compound  system  theory  Bader partial charge on the reacting Ti atom in the transition-state structure [e]  Bader partial charge on the reacting Mo atom in the transition-state structure [e]  Bader partial charge on the reacting C atom in the transition-state structure [e]
clean TiN (100) facet  reaction Mo(CO)6 → Mo(CO)5* + CO* at a full inhibitor layer of acetic acid (bound by AcOH → C2H3O2* + ½ H2; 5.6 per nm²), simulation cell cross-section 1.78 nm²  r²SCAN+rVV10  2.00  1.38  1.17